| crystal | symmetry | theory | formation energy per atom [eV per atom] |
|---|---|---|---|
| ordered Ba0.5Sr0.5Si2 | Immm | r²SCAN+D3(BJ)+SOC | -0.40 |